Calculated properties

SnCuLuS3 (P2_1/m) by HSE06 -> computed Eg 2.01 eV